| Crystal | System | Method | Remark | In 1s XPS binding energy shift (initial-state approximation) referenced to the mean of all In sites in the defect-free film [eV] | In 1s BE shift (initial state only, same atom, defective minus pristine) [eV] |
|---|---|---|---|---|---|
| amorphous In-Zn oxide (In:Zn = 5:1) | In atom (bonded to 6 O; 3.64 Å from the defect) at two interstitial H from a split H2 (charge 0; as one H on metal and a hydroxyl; the metals nearest to either H are In at 1.8 Å, Zn at 2.3 Å, Zn at 2.4 Å, In at 2.8 Å and In at 2.8 Å) | r²SCAN | not checked against measurements; a learned potential made the glass; with the core hole its sign may differ | -0.03 | -0.06 |
| amorphous In-Ga mixed oxide with a molar In-to-Ga ratio of 2:1 | In atom (bonded to 6 O; 3.89 Å from the defect) at an O vacancy (charge +2; the missing O was bonded to 4 In; nearest metals In at 1.8 Å, In at 2.3 Å, In at 2.5 Å, In at 2.8 Å and Ga at 3.5 Å) | r²SCAN | not checked against measurements; a learned potential made the glass; includes a lasting rearrangement of the glass; without the cell's charged background, about 0.2 eV higher per unit of positive charge; with the core hole its sign may differ | 0.18 | -0.07 |